DFT results

crystal  space group  system  functional  result
GdPt2Si2  P4/nmm  (100) surface, 8.3 Å film  PBEsol  mean distance to the nearest neighbour 2.517 Å; distance between the film's outermost nuclei 6.521 Å; shortest distance between two atoms 2.356 Å
Sn₂ZrTe₂Se₄  Cm  -  r²SCAN+D3(BJ)  density 5.794 g/cm³; mean distance to the nearest neighbour 2.741 Å; lattice constant a 14.73 Å; lattice constant b 3.832 Å; lattice constant c 9.494 Å; β of the conventional cell 105.7 °